Calculated properties

| Compound | Method | Interface energy [J/m²] |
|---|---|---|
| Lu3Si5/Si(111) metal-semiconductor junction | r²SCAN | 0.31 |
| ScB2/In2AsP(110) metal-semiconductor junction | r²SCAN | 0.69 |
| YS/3C-SiC(001) metal-semiconductor junction | r²SCAN | 1.89 |
| OsO2/β-Ga2O3(-201) metal-semiconductor junction | r²SCAN | 1.15 |
| VNi2Ga/Si(110) metal-semiconductor junction | r²SCAN | 0.28 |
| Pt3Sn on AlSb(110) | r²SCAN | -0.85 |
| YIn3/diamond(111) metal-semiconductor junction | r²SCAN | 2.92 |
| HfAl3/InGaAs2(001) metal-semiconductor junction | r²SCAN | 0.82 |
| Hf2Ni/SiGe(110) metal-semiconductor junction | r²SCAN | 0.13 |
| Ca5Si3/Si(110) metal-semiconductor junction, with S segregation | r²SCAN | -0.40 |
| Y on GaAs(001) | r²SCAN | -3.67 |
| Mg2Cu/H-terminated diamond(001) metal-semiconductor junction | r²SCAN | 1.16 |
| HfSi2 on diamond(001) | r²SCAN | 3.21 |
| Ni3Ge/Si(111) metal-semiconductor junction | r²SCAN | -0.28 |
| NiSi/SiGe(001) metal-semiconductor junction | r²SCAN | 1.49 |
| V3Sb/AlGaN2(10-10) metal-semiconductor junction | r²SCAN | 1.61 |
| PtGe/AlN(000-1) metal-semiconductor junction | r²SCAN | 1.83 |
| Zn/AlGaN2(000-1) metal-semiconductor junction | r²SCAN | 1.51 |
| PdZn on α-Ga2O3(11-20) | r²SCAN | 1.36 |
| Ru2Si/Si(001) metal-semiconductor junction, with Au segregation | r²SCAN | -0.17 |
| HfRu/6H-SiC(000-1) metal-semiconductor junction | r²SCAN | 2.06 |
| ScAu/AlGaSb2(001) metal-semiconductor junction | r²SCAN | 0.30 |
| AuAl2/4H-SiC(0001) metal-semiconductor junction | r²SCAN | 2.01 |
| YPt2/GaN(10-10) metal-semiconductor junction | r²SCAN | 0.76 |